First-principles data

GaN, Cd–Mg complex (Cd_Ga–Mg_Ga), charge -1, spin 1/2, about Cs symmetry, nucleus: Ga with 4 N at 1.91 to 1.95 Å, 1.91 Å from the atom with the most spin, mean of 2 alike / DD-PBE0 on HSE06 geometries (remark: the isotropic part lacks core polarization) / ⁶⁹Ga isotropic hyperfine coupling: -82.8 MHz / b(⁶⁹Ga) (axial hf term, A∥ = a + 2b): -1.25 MHz
amorphous 10:1:1 indium-gallium-zinc oxide, Zn atom (bonded to 5 O; to 4 O without the defect; 3.84 Å from the defect) at interstitial H (charge -1; as a hydroxyl; nearest metals In at 2.5 Å, In at 2.6 Å, In at 2.7 Å, In at 2.7 Å and In at 3.0 Å) / r2SCAN meta-GGA (remark: not checked against measurements; a learned potential made the glass; it may ionize in a larger cell; metals trap two of the electrons, and in HSE06 such forms are almost never as stable as charge +1; includes a lasting rearrangement of the glass; without the cell's charged background, about 0.2 eV higher per unit of positive charge; with the core hole its sign may differ) / initial-state Zn 1s core-level binding energy shift relative to the Zn average in the defect-free film: -0.44 eV / Zn 1s binding energy shift without final-state effects, relative to the same atom in the absence of the defect: -0.48 eV
ordered AlSb0.5As0.5 [P-4m2], Ag interstitial, atomically ordered alloy / DD-RSH-CAM + a hydrogenic model with r2SCAN's band mass (remark: a lower state may be missing; spin-orbit coupling matters here, and is left out; less sure for a partly filled d or f shell; this method missed its lab check) / transition level ε(+1/0) measured from the VBM: 1.40 eV / transition level ε(+1/0) measured down from the CBM: 0.02 eV
monoclinic ZrO2 [P2_1/c], Ca–vacancy complex (Ca_Zr–Vac_O), lowest-energy structure taken separately for each charge / HSE06 hybrid DFT (remark: the supercell may bias an open shell's anisotropy; not checked against measurements) / lowest eigenvalue of the elastic dipole tensor in charge state -1, with the Fermi level at the VBM (positive for lattice expansion): 3.4 eV / elastic dipole tensor, middle principal component, q = -1, E_F at VBM, positive if the defect expands the lattice: 4.4 eV / largest eigenvalue of the defect force-dipole tensor at charge -1, with the Fermi level at the valence band edge (positive when the defect expands the lattice): 10.5 eV
wurtzite-type GaN with chromium substituted on 4.17% of the cation sites, single-domain, fully relaxed Ga46Cr2N48 supercell, one special quasi-random structure / r2SCAN+rVV10 (remark: the gap is narrow, which makes responses unsure) / frozen-ion piezoelectric stress coefficient e33: -0.86 C/m² / ion-relaxation contribution to e33: 1.73 C/m² / clamped-ion C33: 457 GPa
the reaction NiCl2* → NiCl* + Cl* on Si-terminated NiSi2(111) precovered with 8.7 Cl per nm², 1.15 nm² cell / harmonic transition-state theory on RPBE//rev-vdW-DF2 (remark: the saddle has no imaginary mode on a rigid slab; the surface itself rearranges; any barrier to entering the layer is left out) / common logarithm of the reaction probability per surface collision from the gas phase at 300 °C, layer blocking not included: -21.5
amorphous gallium zinc oxide with an atomic Ga:Zn ratio of 1:2, Zn atom (bonded to 5 O; 2.42 Å from the defect) at an O vacancy holding one H (charge -1; as H on metal; the missing O was bonded to 1 Ga and 3 Zn; nearest metals Zn at 1.7 Å, Ga at 1.9 Å, Zn at 1.9 Å, Zn at 2.0 Å and Zn at 3.5 Å) / HSE06 on r2SCAN geometries (remark: such values missed their lab check; a learned potential made the glass; it may ionize in a larger cell; metals trap two of the electrons, and in HSE06 such forms are almost never as stable as charge +1) / ⁶⁷Zn NQCC (C_Q): 15.4 MHz
the gas-phase insertion SiH2Cl2 + GeH2 → GeH2ClSiH2Cl / ωB97M-V//ωB97X-D3(BJ) / 298 K reaction enthalpy: -136.5 kJ/mol / molar Gibbs energy change on reaction at 100 °C and a pressure of 1 bar: -80.9 kJ/mol / molar Gibbs energy change on reaction at 200 °C and a pressure of 1 bar: -65.4 kJ/mol / molar Gibbs energy change on reaction at 300 °C and a pressure of 1 bar: -49.9 kJ/mol / molar Gibbs energy change on reaction at 400 °C and a pressure of 1 bar: -34.5 kJ/mol
amorphous In-Ga-Zn oxide (In:Ga:Zn = 2:3:1), Ga atom (bonded to 4 O; to 5 O without the defect; 3.66 Å from the defect) at interstitial H (charge +1; as a hydroxyl; nearest metals Ga at 2.3 Å, In at 2.6 Å, In at 2.7 Å, In at 2.9 Å and In at 2.9 Å) / r2SCAN meta-GGA (remark: not checked against measurements; a learned potential made the glass; without the cell's charged background, about 0.2 eV higher per unit of positive charge; with the core hole its sign may differ) / initial-state Ga 1s core-level binding energy shift relative to the Ga average in the defect-free film: 0.20 eV / Ga 1s binding energy shift without final-state effects, relative to the same atom in the absence of the defect: 0.08 eV
rutile SnO2 [P42/mnm], Ga on Sn's site next to Sb on Sn's site, charge +1, spin 1/2, about Cs symmetry, nucleus: Sn with 6 O at 2.00 to 2.18 Å, 2.18 Å from the atom with the most spin / PBEsol on HSE06 geometries / Voronoi atomic spin population ρ: -0.005 electrons
first transition state for cleavage of the In–As bond in the InAs cluster model In(OH)2(H2O)-AsH2 by OH⁻ in aqueous solution, 3 further explicit waters, etchant at 1 mol/L, hydrolysis; at this point: In-As breaks / B3LYP-D4/C-PCM / interatomic distance r(In-As) for the bond to the departing group: 3.623 Å / imaginary frequency (absolute value): 54 1/cm
rock-salt Al0.75Sc0.25N co-doped with 4.17 at.% Mg and 4.17 at.% Zr (cation basis), σ = 0, single SQS configuration, Al32Sc12Zr2Mg2N48 / DFT-LDA (remark: the same calculation in r2SCAN+rVV10 missed its lab check) / energy above the wurtzite phase: 26.5 meV per formula unit
CdTe, Na–vacancy complex (Na_Cd–Vac_Te), charge -1, atom: Te with 3 Cd at 2.80 Å and 1 Na at 3.04 Å, 3.0 Å from the defect / PBEsol ΔSCF on r2SCAN geometries (remark: such values missed their lab check, which had only other elements) / Te 3d core-level binding energy shift from the defect-free crystal: -0.60 eV
all-amorphous HfO2-on-In3GaZn2O8 stack, O atom (bonded to 1 H at 0.97 Å, 2 Hf at 2.16 to 2.27 Å and 1 Zn at 2.19 Å; bonded to the added H; 1.0 Å into the amorphous HfO2 from the interface) at an O vacancy with added 2 H (charge +4; 0.7 Å into the amorphous HfO2 from the interface) in a stack / HSE06 ΔSCF (remark: atoms' shifts narrowly missed their lab check; one small model of the interface; includes a wider rearrangement of the stack; the passivant doesn't stay bonded at the defect) / ΔE_B(O 1s) relative to the same atom in the defect-free system: 2.98 eV
surface reaction AlH(CH3)2_ad → Al(CH3)2_ad + H_ad on Al-terminated Al3Ta(110) in the presence of 7.2 coadsorbed Br per nm², simulation cell of 1.4 nm² in the surface plane / RPBE//rev-vdW-DF2 (remark: the layer has a lower arrangement that the search missed; the barrier may be too high, as the path starts above the reactants' lowest state; the saddle has no imaginary mode on a rigid slab; the surface itself rearranges; counts from the reactant's rearranged layer; the top may be too high, as its layer is in a higher form than the reactant's; may include a further rebuilding of the surface; it binds differently on the clean surface) / ΔE_TS relative to the clean surface (gas-phase reference for both): 1.74 eV
α-cristobalite SiO2(101) with 4.9 single silanols per nm², O atom (in C4H10GaO3; bonded to H and O; donating an H bond to O) of the adsorbed product of the step O-GaEt2* + O3 → O-GaEt(CH2CH2-OOOH)* (earlier: GaEt3 binds at O-H and loses Et as C2H6), coverage 0.61 per nm² / r2SCAN+rVV10 (remark: the product may have lower forms) / O–H bond length: 0.99 Å / O-O bond distance: 1.43 Å / H···O distance of the donated hydrogen bond: 1.73 Å / vertical distance above the highest heavy atom of the adsorbate-free surface: 1.4 Å
the reaction Si2H6* + F* → SiH3SiH2* + HF* on Si-terminated MnP-type RhSi(011) (axes b < a < c) precovered with 10.1 F per nm², 1.58 nm² cell / r2SCAN+rVV10//rev-vdW-DF2 (remark: the same calculation in rev-vdW-DF2 missed its lab check on clean surfaces' barriers; the surface itself rearranges; an adsorbed state may be short-lived; the layer has a lower arrangement that the search missed; the barrier may be too high, as the path starts above the reactants' lowest state; the layer rearranges into a lower form than its reference; may include a further rebuilding of the surface; a lower path, on which other bonds change too, may exist) / E_act vs. separately adsorbed reactants: 3.18 eV
Nb2N [P-31m], Ga diffusion via vacancies, substitutional on the Nb site, paired with a Nb vacancy, chemical potentials limited by the elemental phases or spontaneous vacancy formation, competing compounds neglected / PBEsol on r2SCAN geometries (remark: the same calculation in r2SCAN missed its lab check; diffusion in real samples may be far faster) / Q with thermal equilibrium vacancies (Nb-rich limit): 5.99 eV / Q with thermal equilibrium vacancies (N-rich limit): 4.38 eV
amorphous 1:3:6 indium-gallium-zinc oxide, Zn atom (bonded to 5 O; 2.51 Å from the defect) at two interstitial H from a split H2 (charge 0; as one H on metal and a hydroxyl; the metals nearest to either H are Zn at 1.7 Å, Zn at 1.8 Å, Ga at 2.3 Å, Zn at 2.5 Å and In at 2.7 Å) / LAK on r2SCAN geometries (remark: such values missed their lab check; a learned potential made the glass; the sign means little, as η is near 1) / ⁶⁷Zn NQCC (C_Q): -8.9 MHz
monoclinic HfO2, In–Si complex (In_Hf–Si_Hf), charge 0, spin 1/2, about C1 symmetry, nucleus: O with 1 O at 2.10 Å and 3 Hf at 2.10 to 2.16 Å, 2.1 Å from the atom with the most spin / HSE06 hybrid DFT (remark: a lower, rearranged state exists) / ¹⁷O HFC principal value A_ii (lowest in magnitude): -1.95 MHz / principal component of A(¹⁷O) with the second-largest magnitude: -2.49 MHz / principal component of A(¹⁷O) with the largest absolute value: -230 MHz / core-polarization contribution to the ¹⁷O isotropic hyperfine coupling constant: 64.8 MHz
clean Ir(111), surface Ir atom (bonded to H and 9 Ir; 0.1 Å above the adsorbate-free surface's top heavy atom) beside intact adsorbed AlHMe2, adsorbed at an areal density of 0.98/nm² / r2SCAN+rVV10 (remark: at best metastable, as a reacted form is lower) / Ir–H bond length: 1.99 Å / minimum Ir–Ir bond length: 2.70 Å / longest Ir–Ir bond: 2.74 Å
amorphous indium gallium oxide with an atomic In:Ga ratio of 1:5, Ga atom (neighbours O at 1.77, 1.87, 1.88 and 2.06 Å; nearest metal Ga at 2.95 Å; 2.31 Å from the defect) at an O vacancy (charge +2; the missing O was bonded to 1 In and 2 Ga; nearest metals Ga at 2.1 Å, Ga at 2.3 Å, In at 2.4 Å, Ga at 3.1 Å and Ga at 3.2 Å) / HSE06 ΔSCF on r2SCAN geometries (remark: not checked against measurements; a learned potential made the glass; includes a lasting rearrangement of the glass; without the cell's charged background, about 0.2 eV higher per unit of positive charge) / XPS chemical shift ΔE_b of the Ga 2p level relative to its mean in the defect-free film: 0.08 eV
splitting of SiI3CH3* into CH3* and SiI3* on the silicon-terminated (021) face of ZrSi2 (c the shortest axis, b the longest) / harmonic transition-state theory on RPBE//rev-vdW-DF2 (remark: the path may rise further; only an estimate, as no saddle converged; further bonds break past the saddle) / log10 k_b (s⁻¹ per site, unit coverages) at 300 °C: 3.1 / log10 of the reaction probability per incident gas molecule at 300 °C: -11.4
the reaction Ti(N(CH3)2)2Cl2* → Ti(CH3NCH2)(N(CH3)2)Cl2* + H* on Al-terminated Al3Ti(110) precovered with 2.9 CH3CH(CH2)CH3 per nm², 1.4 nm² cell / RPBE//rev-vdW-DF2 (remark: the layer rearranges into a higher form than its reference, and a lower one may exist; the search may have missed a lower arrangement of the layer; the reactant is unbound in this method, so this means little) / activation barrier relative to the adsorbed reactant: 1.42 eV